DFT results

r2SCAN+rVV10 predicts that a neutral P atom on As's site in clean GaAs(111)A-2×2 (1.66 nm² cell) (remark: this method missed its lab check) has a segregation energy from the sixth atomic layer to the second atomic layer (a fourfold site) (negative if favourable) of 0.13 eV, a segregation energy from the sixth atomic layer to the second atomic layer (a threefold site) (negative if favourable) of 0.20 eV and a segregation energy from the sixth to the fourth atomic layer, negative if favourable of 0.04 eV. HSE06-D3(BJ)//r2SCAN+rVV10 predicts that a neutral C atom on As's site in clean GaAs(111)A-2×2 (1.66 nm² cell) (remark: r2SCAN+rVV10 missed its lab check; a carrier lies partly on the slab's underside; its electronic state is in doubt) has a segregation energy from the sixth atomic layer to the second atomic layer (a fourfold site) (negative if favourable) of -0.04 eV, a segregation energy from the sixth atomic layer to the second atomic layer (a threefold site) (negative if favourable) of 0.10 eV and a segregation energy from the sixth to the fourth atomic layer, negative if favourable of 0.14 eV.